| Formula | Case | Theory | Remark | Result |
|---|---|---|---|---|
| HfO2 on Ga-terminated GaAs(001) | model's 2 Ga atoms bonded to two As, one H and one O in the GaAs in a stack | PBEsol on HSE06 geometries | atoms' shifts narrowly missed their lab check; one small model of the interface | mean initial-state Ga 2p binding energy shift relative to the average in the GaAs interior -0.56 eV; lowest initial-state Ga 2p BE shift with respect to the average line position in the GaAs interior -0.64 eV; maximum Ga 2p BE shift in the initial-state approximation, referenced to the mean BE inside the GaAs -0.47 eV |
| amorphous In-Zn-O with In:Zn = 1:1 | Zn atom (neighbours O at 1.92, 1.95 and 2.06 Å; H at 1.73 Å; nearest metal Zn at 2.83 Å; 1.73 Å from the defect) at an O vacancy holding one H (charge +1; as H on metal; the missing O was bonded to 3 In and 1 Zn; nearest metals Zn at 2.0 Å, In at 2.2 Å, In at 2.2 Å, In at 2.7 Å and Zn at 3.3 Å) | r2SCAN | not checked against measurements; a learned potential made the glass; without the cell's charged background, about 0.2 eV higher per unit of positive charge; with the core hole its sign may differ | initial-state Zn 1s core-level binding energy shift relative to the Zn average in the defect-free film 0.70 eV; initial-state chemical shift of the Zn 1s XPS binding energy from the same atom's defect-free value 0.76 eV |
| gas-phase reaction SiBr(CH3)3 → Si(CH3)3 + Br | - | ωB97M(2)//PBE0-D3(BJ) | not checked against measurements | ΔH_298K of reaction 425.1 kJ/mol |
| clean (001) surface of GaAs in the β2(2×4) structure | reaction Ga(CH3)3(g) → Ga(CH3)2* + CH3* (dissociative adsorption; Ga(CH3)2 goes to the As atom and CH3 to the Ga atom) at a threefold atom at the trench's edge and the dimer atom that it bears (bare Ga and bare As), A = 2.55 nm² per surface cell | RPBE//r2SCAN+rVV10 | not checked against measurements | binding energy before reaction (negative if bound) 0.20 eV; overall reaction energy, from the separated reactants to the product -0.39 eV |